Computed values

1. Al<sub>2</sub>AsInP<sub>2</sub> (I-4m2, No. 119): SG4 static dielectric constant κ 12